{"formula": "Ba₄AgGe", "sg": "C2/c", "xc": "PBEsol", "remark": "without LO-TO splitting", "highest zone-center phonon [cm⁻¹]": 112}
{"formula": "InNiSb", "sg": "F4̄3m", "xc": "PBEsol", "remark": "without LO-TO splitting", "highest zone-center phonon [cm⁻¹]": 163}
{"formula": "Ag5In4", "sg": "P-1", "xc": "PET-OMAD-S (machine-learned potential)", "remark": "doubtful; without LO-TO splitting", "highest zone-center phonon [cm⁻¹]": 149}
{"formula": "Ta₃TiVC₅", "sg": "I4mm", "xc": "PBEsol", "remark": "without LO-TO splitting", "highest zone-center phonon [cm⁻¹]": 757}
{"formula": "SnGeSe4", "sg": "P-42c", "xc": "PET-OMAD-S (machine-learned potential)", "remark": "without LO-TO splitting", "highest zone-center phonon [cm⁻¹]": 300}
{"formula": "TeAsCl", "sg": "P6₃mc", "xc": "PET-OMat-S+D3(BJ) (machine-learned potential)", "remark": "without LO-TO splitting", "highest zone-center phonon [cm⁻¹]": 261}
{"formula": "Ga₃Al₂NP₄", "sg": "Cm", "xc": "PBEsol", "remark": "without LO-TO splitting", "highest zone-center phonon [cm⁻¹]": 640}
{"formula": "Ta₂NbSiC₄", "sg": "P3m1", "xc": "PET-MAD-S 1.6 (machine-learned potential)", "remark": "without LO-TO splitting", "highest zone-center phonon [cm⁻¹]": 804}